Calculated properties

[PBE] Au2PbP2 [Cmcm]: DOS within ~0.2 eV of E_F = 0.338 states/eV per atom
[PBEsol] LaBiFe₂O₆ [R32], -2.4% biaxial strain in the (0001) plane, other dimensions held: DOS within ~0.2 eV of E_F = 0.596 states/eV per atom, spin polarization ratio near the Fermi energy = -61.37 %, highest spin magnetic moment among all atomic sites = 2.340 μ_B, average in-plane stress (σ_xx + σ_yy)/2 (tensile > 0) = -9.903 GPa
[PBE] Fe₄Co₃ [R3], at 10 GPa (remark: doubtful): DOS within ~0.2 eV of E_F = 1.884 states/eV per atom, highest spin magnetic moment among all atomic sites = 1.501 μ_B
[PBE] hcp Cu [P6₃/mmc]: DOS within ~0.2 eV of E_F = 0.335 states/eV per atom, average electron speed at the Fermi level = 9.838 10⁵ m/s
[optB88-vdW] KCuWN₂ [P-4m2]: DOS within ~0.2 eV of E_F = 0.594 states/eV per atom
[r²SCAN+rVV10] TiTaC₂ [Pmmn], +3% shear strain between [001] and [100]: DOS within ~0.2 eV of E_F = 0.284 states/eV per atom, E_strain = 7.736 meV atom⁻¹, shear stress = 7.718 GPa
[r²SCAN] TiSiP₂I₂ [Pm], at 0.5 GPa: DOS within ~0.2 eV of E_F = 0.243 states/eV per atom
[r²SCAN] Al, at 3 GPa: DOS within ~0.2 eV of E_F = 0.345 states/eV per atom, average electron speed at the Fermi level = 15.29 10⁵ m/s, T_m = 1277 K; vs expt.: Al (Fm-3m) at ambient pressure: melting point = 933.4 K (99.996% purity)
[RPBE] Co3PtGeSi3 [R3], +1.2% biaxial strain in the (0001) plane: DOS within ~0.2 eV of E_F = 0.472 states/eV per atom
[LDA] PbSiAs₂ [R3m]: DOS within ~0.2 eV of E_F = 0.171 states/eV per atom, average electron speed at the Fermi level = 3.964 10⁵ m/s
[LDA] CrMoC₂ [R-3m]: DOS within ~0.2 eV of E_F = 0.732 states/eV per atom, average electron speed at the Fermi level = 3.068 10⁵ m/s, spin polarization ratio near the Fermi energy = 31.25 %, highest spin magnetic moment among all atomic sites = 1.440 μ_B
[PBEsol] millerite (NiS) [R3m], -2% biaxial strain in the (0001) plane: DOS within ~0.2 eV of E_F = 0.445 states/eV per atom, E_strain = 9.336 meV atom⁻¹, average in-plane stress (σ_xx + σ_yy)/2 (tensile > 0) = -5.651 GPa